DFT results

SOGGA predicts that a neutral vacant P site (site 3 of 3) in Ga6InP7 (space group R3) (28-atom simulation cell, with respect to the elemental phases) (remark: doubtful: it includes the strain energy of another functional's geometry) has a formation energy of 3.18 eV.